First-principles data

DFT (PBE) predicts that β-N4Sn3 has a volume of 17 Å³/atom.
PET-MAD-S 1.6 (machine-learned potential) predicts that LuIn2Bi2As in P-6m2 (at 1.5 GPa) has a volume of 35 Å³/atom.
DFT (PBE) predicts that Fe2CoPt in Pmm2 (+0.8% biaxial strain in the (001) plane) has a net magnetic moment of 2.0 μB/atom.
DFT (PBE) gives cotunnite F2Sr a lattice constant a of 6.383 Å, a lattice constant b of 3.853 Å, a lattice constant c of 7.511 Å, a density of 4.517 g/cm³, a mean distance to the nearest neighbour of 2.489 Å and a shortest distance from F to its first shell of neighbours of 2.470 Å. When F2Sr (Fm-3m) is measured, the density is 4.24 g/cm³ (theoretical full density).
DFT (PBEsol) gives Ge2NiPd in Pmn2_1, No. 31 (+3% axial strain in the [001] direction) a longest distance from Ni to its first shell of neighbours of 2.953 Å and a mean transverse strain of -1.094 %.
DFT (PBEsol) predicts that nickeline (AsNi) in P6_3/mmc, No. 194 (pressurized to 5 GPa) (remark: without LO-TO splitting) has a highest zone-center phonon frequency of 316 cm-1.
r2SCAN meta-GGA predicts that AlCHf2 in Imm2, No. 44 has a formation energy of -0.3 eV/atom.
DFT-LDA predicts that Ca2H3O6P in P-62m, No. 189 (+2.4% axial strain in the [0001] direction) has a volume of 10 Å³/atom.
DFT (PBEsol) gives CoMn in R-3m, No. 166 (remark: doubtful) a density of states within about 0.2 eV of the Fermi level of 1.697 states/eV per atom and a mean Fermi velocity of 3.153 10⁵ m/s.
DFT (PBE) gives Ti2TaC2Si in P63mc a lattice constant a of 3.093 Å, a lattice constant c of 17.84 Å, a density of 7.389 g/cm³, a mean distance to the nearest neighbour of 2.235 Å, a shortest distance from Ti to its first shell of neighbours of 2.109 Å and a longest distance from Ti to its first shell of neighbours of 2.199 Å.
PET-MAD-S 1.6 (machine-learned potential) gives AgAuPt2 in P2/m, No. 10 a bulk modulus of 172 GPa.
DFT (PBE) predicts that AlGaN2 in R-3m, No. 166 (remark: doubtful: it includes the strain energy of another functional's geometry) has a formation energy of -0.6 eV/atom.